At the optB88-vdW level, the neutral tin vacancy (V<sub>Sn</sub>) (next to 3 Se and 3 Sn) in Se<sub>4</sub>Sn<sub>5</sub> [P2<sub>1</sub>/c, monoclinic] (36-atom cell, Sn-rich) (remark: doubtful: it includes the strain energy of another functional's geometry) shows a formation enthalpy of 0.8 eV.
According to PET-MAD-S 1.6 (machine-learned potential), a rhenium substitutional on lead (Re<sub>Pb</sub>) in PbO<sub>2</sub> (lead dioxide) [Pnma, orthorhombic] (1 in 8) has an energy of substitution of -4.1 eV.
According to HSE06+D3(BJ), a sheet of LiZnCl3 [Cmc21] (2 layers) has a valence band maximum below the vacuum level of 8.8 eV.
At the DFT-HSE06 level, a (11-20) film of Sr2AsI (about 9 Å thick (on the ordered crystal's own axes), with N for the outermost As) shows a valence band maximum below the vacuum level of 3.0 eV.
At the r2SCAN+SOC level, Hg<sub>2</sub>MgSe<sub>3</sub> [Imm2, orthorhombic] (remark: doubtful: it includes the strain energy of another functional's geometry) shows an E<sub>f</sub> of -0.7 eV per atom.
According to r2SCAN+rVV10, an indium substitutional on tin (In<sub>Sn</sub>) in BaCrF<sub>8</sub>Sn<sub>2</sub> [P-1, triclinic] (1 in 6) has a M<sub>tot</sub> per cell of 11 Bohr magnetons and a maximum site-projected spin moment of 3.125 Bohr magnetons.
At the DFT-HSE06 level, the neutral hydrogen interstitial (H<sub>i</sub>) in Al<sub>4</sub>NiPtRu<sub>2</sub> [R-3m, rhombohedral] (32-atom cell, from the pure elements) (remark: doubtful: it includes the strain energy of another functional's geometry) shows a formation enthalpy of 1.0 eV.
According to DFT-HSE06, the (110) surface of Pt5Zn [P4/mmm] (9.7 Å film) has a WF of 5.5 eV.
According to DFT-HSE06, a tellurium substitutional on phosphorus (Te<sub>P</sub>) in ordered GaP<sub>0.25</sub>As<sub>0.75</sub> [P-4m2, tetragonal] (1 in 4) (remark: doubtful) has an energy of substitution of 1.5 eV.
According to DFT-PBEsol, the (110) surface of TiRhCu [I4mm] (11.1 Å film) has a near-Fermi-level density of states (DOS, window half-width ≈ 0.2 eV) of 0.767 states/eV per atom.
According to DFT-r2SCAN, a lead substitutional on tin (Pb<sub>Sn</sub>) in Ag<sub>2</sub>MnS<sub>4</sub>Sn [I-4, tetragonal] (1 in 4) has a length of lattice vector a of 5.829 Å, a lattice parameter c of 11.19 Å, an average nearest-neighbor distance at the 4-coordinate dopant site of 2.542 Å and an atomic volume change ΔΩ/Ω<sub>0</sub> of 0.716 %.
At the HSE12 level, Se substituting for Br in Rb4PbBr6 [R-3c] (4.17% Se) shows a calculated maximum bandgap in the neighbourhood of the Fermi energy of 3.153 eV, a calculated energy gap between occupied and unoccupied states of 1.562 eV, a M<sub>tot</sub> per cell of 1 Bohr magnetons and a maximum site-projected spin moment of 0.444 Bohr magnetons.
According to DFT-r2SCAN, Cs<sub>2</sub>Fe<sub>4</sub>P<sub>3</sub>Sb [Amm2, orthorhombic] has a volume per atom of 22 Å³/atom.
At the HSEsol level, AlBa<sub>2</sub>Pt [R3m, rhombohedral] (remark: doubtful) shows a Fermi velocity averaged over the Fermi surface of 3.402 10⁵ m/s.
According to r2SCAN+rVV10, AgScY<sub>2</sub> [P4/mmm, tetragonal] has a near-Fermi-level density of states (DOS, window half-width ≈ 0.2 eV) of 1.466 states/eV per atom and a Fermi velocity averaged over the Fermi surface of 2.335 10⁵ m/s.
At the DFT (LDA) level, the Ag<sub>3</sub>In(0001) surface [P6<sub>3</sub>/mmc, hexagonal] (9.5 Å film) shows a WF of 4.8 eV.